{"compound": "perovskite GdScO3", "system": "uniaxial strain ∥ [010]: +1.6%", "method": "DFT-r2SCAN", "hole mass (harmonic mean over directions) [m_e]": 1.022, "largest spin moment on one atom [μB]": 6.755}
{"compound": "ordered W0.5Mo0.5O3", "space_group": "P4mm", "system": "pressure: 4.5 GPa", "method": "DFT (LDA)", "volume [Å³ per atom]": 13}